C49 zirconium disilicide by HSE => density of states within about 0.2 eV of the Fermi level 0.223 states/eV per atom, shear modulus (Hill average) 108.4 GPa, Young's modulus (Hill average) 257.1 GPa, Poisson's ratio (Hill average) 0.186, longitudinal speed of sound in a polycrystal 7.549 km/s, transverse speed of sound in a polycrystal 4.688 km/s [observed: Young's modulus 234.8 GPa (ceramic, 293 K, hot pressed, grain size 20-30 um), Poisson's ratio 0.22]